First-principles data

ordered Hg0.5Zn0.5S0.75Se0.25 in Cm, monoclinic by HSE06 => arithmetic mean of the Voigt and Reuss shear moduli 23.45 GPa, Young's modulus E in the Hill approximation 62.58 GPa, VRH Poisson's ratio 0.335, isotropic aggregate V_P 3.898 km/s, isotropic aggregate V_S 1.943 km/s, Debye temperature derived from elastic moduli 226.2 K
ilmenite-type ZnGeO3 by HSE06 => electron band mass 0.27 m_0
RbMnVBr6 in P312, trigonal by PBEsol => volume per atom 32.8 Å^3/atom
wolframite-type InVO4 in P2/c, Be substituting for In, 1 in 4 by r2SCAN => energy of substitution 0.24 eV
Pt2Au2Cu3 in P-1, triclinic, (001) face, 12.3 Å thick film by vdW-DF3-opt1 (remark: doubtful: it includes the strain energy of another functional's geometry) => specific surface energy 1.82 J m⁻²
Mo3ReS6Se2 in Pmm2, orthorhombic, neutral Se_i center, 24 atoms per supercell, pure elements as reference by r2SCAN+D3(BJ) (remark: doubtful: the cells may differ in a second way, such as a distortion that only some of them made, so their differences needn't come from the stated change) => formation enthalpy 2.72 eV
RuCoGa2 in Fm-3m, cubic by r2SCAN+rVV10 => density of states N(E) averaged over approximately E_F ± 0.2 eV 0.318 states/eV per atom, mean carrier speed at the Fermi energy 6.854 10⁵ m/s
HfAu5 in C2/m, monoclinic, (100) face, 13.2 Å thick film by PBEsol => calculated band gap 0.00 eV